compound, case, functional, remark, minimum single-hop barrier [eV]
amorphous W₃₆Si₁₄N₅₀ with one added Pd atom, "largest interstitial voids as initial sites, relaxed, arithmetic mean over sites", RPBE on r²SCAN geometries, the same calculation in r2SCAN missed its lab check; a learned potential made the glass; single hops understate the barrier to diffusion, 0.90